Calculated properties

crystal & space group & system & method & remark & result \\
\hline
Fe & Im-3m & (110) cleavage through a layer of substitutional Ni on Fe sites, 4.55 Ni atoms/nm² (1 per 4 primitive surface cells), charge-neutral supercell, cleaved between atomic layers 1.97 Å apart & DFT (PBEsol) & - & maximum local magnetic moment at a rigid opening of 0.25 Å 2.56 μ_B; maximum local magnetic moment at a rigid opening of 0.45 Å 2.63 μ_B; maximum local magnetic moment at a rigid opening of 0.56 Å 2.66 μ_B; maximum local magnetic moment at a rigid opening of 0.65 Å 2.67 μ_B; maximum local magnetic moment at a rigid opening of 0.9 Å 2.70 μ_B; maximum local magnetic moment at a rigid opening of 1.4 Å 2.72 μ_B \\
Co & P6_3/mmc & (0001) cleavage through a layer of substitutional Ga on Co sites, 4.78 Ga atoms/nm² (1 per 4 primitive surface cells), charge-neutral supercell, cleaved between atomic layers 1.98 Å apart & DFT (PBEsol) & - & maximum local magnetic moment at a rigid opening of 2.2 Å 1.77 μ_B; maximum local magnetic moment at large rigid separation 1.76 μ_B \\
Ir & Fm-3m & freestanding 1.09 nm (110) film, number of atomic layers N = 8 & DFT (r2SCAN) & a lower magnetic state may have been missed; magnetic here, unlike the bulk, perhaps spuriously; functionals differ widely on its moments & maximum atomic magnetic moment 0.31 μ_B; minimum atomic magnetic moment m_min (negative when opposite to the largest moment) 0.00 μ_B; signed sum of atomic magnetic moments in the 8-atom cell 0.98 μ_B \\
Cu & Fm-3m & (111) cleavage through a layer of substitutional Mo on Cu sites, 4.52 Mo atoms/nm² (1 per 4 primitive surface cells), charge-neutral supercell, cleaved between atomic layers 2.06 Å apart & DFT (r2SCAN) & - & maximum local magnetic moment at a rigid opening of 0.25 Å 1.40 μ_B; maximum local magnetic moment at a rigid opening of 0.45 Å 1.50 μ_B; maximum local magnetic moment at a rigid opening of 0.49 Å 1.52 μ_B; maximum local magnetic moment at a rigid opening of 0.65 Å 1.58 μ_B; maximum local magnetic moment at a rigid opening of 0.9 Å 1.66 μ_B; maximum local magnetic moment at a rigid opening of 1.4 Å 1.74 μ_B \\
Rh & Fm-3m & freestanding 0.67 nm (110) film, 5 atomic layers thick, top surface covered by an ordered hydrogen overlayer at 9.8 atoms nm⁻² & DFT (r2SCAN) & magnetic here, unlike the bulk, perhaps spuriously; functionals differ widely on its moments & maximum atomic magnetic moment 0.70 μ_B; minimum atomic magnetic moment m_min (negative when opposite to the largest moment) -0.01 μ_B; signed sum of atomic magnetic moments in the 6-atom cell 1.14 μ_B \\
Nb & Im-3m & freestanding 0.66 nm (100) film, number of atomic layers N = 4 & RPBE on rescaled r2SCAN geometries & functionals differ widely on its moments & maximum atomic magnetic moment 0.44 μ_B; minimum atomic magnetic moment m_min (negative when opposite to the largest moment) -0.01 μ_B; signed sum of atomic magnetic moments in the 4-atom cell 0.86 μ_B \\
CoAl & Pm-3m & freestanding 2.96 nm (100) film, 21-atomic-layer slab with two Al-terminated surfaces & DFT (PBEsol) & - & maximum atomic magnetic moment 0.51 μ_B; minimum atomic magnetic moment m_min (negative when opposite to the largest moment) 0.00 μ_B; signed sum of atomic magnetic moments in the 21-atom cell 1.42 μ_B \\
Os & P63/mmc & free-standing 0.22 nm thick (0001) film, 1 atomic layer & PBEsol on rescaled r2SCAN geometries & the relaxation wasn't fully converged; functionals differ widely on its moments & maximum atomic magnetic moment 0.71 μ_B; signed sum of atomic magnetic moments in the 1-atom cell 0.71 μ_B \\
RuAl & Pm-3m & freestanding 2.95 nm (110) film, 14 atomic layers thick, top surface covered by an ordered oxygen overlayer at 7.9 atoms nm⁻² & RPBE on rescaled r2SCAN geometries & functionals differ widely on its moments & maximum atomic magnetic moment 0.00 μ_B \\
TaN & P-6m2 & free-standing [2-1-10] nanowire (d = 1.14 nm), 28 atoms/cell, cell formula Ta14N14 & PBEsol on rescaled r2SCAN geometries & - & maximum atomic magnetic moment 0.41 μ_B; minimum atomic magnetic moment m_min (negative when opposite to the largest moment) -0.32 μ_B; signed sum of atomic magnetic moments in the 28-atom cell 0.13 μ_B \\
CoSi & P213 & free-standing 0.75 nm diameter [111] nanowire, 32 atoms per repeat, as Co16Si16 & DFT (r2SCAN) & partly reconstructed from the ideal cut; a lower magnetic state may have been missed; magnetic here, unlike the bulk, perhaps spuriously & maximum atomic magnetic moment 1.84 μ_B; minimum atomic magnetic moment m_min (negative when opposite to the largest moment) -0.06 μ_B; signed sum of atomic magnetic moments in the 32-atom cell 14.38 μ_B \\
NbAs & I4_1md & freestanding 1.77 nm (001) film, Nb-terminated upper face, dissimilar lower face, 12 atomic layers & DFT (r2SCAN) & magnetic here, unlike the bulk, perhaps spuriously & maximum atomic magnetic moment 1.23 μ_B; minimum atomic magnetic moment m_min (negative when opposite to the largest moment) -0.05 μ_B; signed sum of atomic magnetic moments in the 12-atom cell 1.26 μ_B \\
MoP & P-6m2 & free-standing 0.58 nm diameter [2-1-10] nanowire, 6 atoms per repeat, as Mo3P3 & DFT (r2SCAN) & magnetic here, unlike the bulk, perhaps spuriously; functionals differ widely on its moments; its moments gain little, and may vanish with more k-points; another spin state competes & maximum atomic magnetic moment 0.18 μ_B; minimum atomic magnetic moment m_min (negative when opposite to the largest moment) -0.03 μ_B; signed sum of atomic magnetic moments in the 6-atom cell 0.19 μ_B \\
TiSi & Pnma & freestanding 0.18 nm (010) film, 1-atomic-layer slab & PBEsol on rescaled r2SCAN geometries & partly reconstructed from the ideal cut; functionals differ widely on its moments & maximum atomic magnetic moment 0.00 μ_B \\
MoSi2 & I4/mmm & free-standing [110] nanowire (d = 1.26 nm), 42 atoms/cell, cell formula Mo14Si28 & DFT (r2SCAN) & magnetic here, unlike the bulk, perhaps spuriously; functionals differ widely on its moments; its moments gain little, and may vanish with more k-points & maximum atomic magnetic moment 1.13 μ_B; minimum atomic magnetic moment m_min (negative when opposite to the largest moment) -0.21 μ_B; signed sum of atomic magnetic moments in the 42-atom cell 2.86 μ_B \\
Mo2N & I4_1/amd & freestanding 0.37 nm (101) film, 6-atomic-layer slab with two Mo-terminated surfaces, each cleaved 0.94 Å above the underlying mixed Mo–N layer & PBEsol on rescaled r2SCAN geometries & - & maximum atomic magnetic moment 0.18 μ_B; minimum atomic magnetic moment m_min (negative when opposite to the largest moment) 0.00 μ_B; signed sum of atomic magnetic moments in the 6-atom cell 0.52 μ_B \\